Calculated properties

gallium zinc oxide (amorphous, 5 Ga per 1 Zn), Ga atom (bonded to 4 O; 3.02 Å from the defect) at interstitial H (charge -1; as a hydroxyl; nearest metals Ga at 2.4 Å, Ga at 2.5 Å, Zn at 2.8 Å, Ga at 2.9 Å and Ga at 3.0 Å) / r²SCAN (remark: such values missed their lab check; a learned potential made the glass; metals trap two of the electrons; includes a lasting rearrangement of the glass) / quadrupole coupling C_Q of ⁷¹Ga 15.0 MHz / field-gradient asymmetry η 0.68
indium gallium oxide (amorphous, 1 In per 5 Ga), Ga atom (bonded to 4 O at 1.80 to 1.87 Å), undefected host, quenched structure no. 3 / r²SCAN (remark: such values missed their lab check; a learned potential made the glass) / quadrupole coupling C_Q of ⁷¹Ga -23.0 MHz / field-gradient asymmetry η 0.74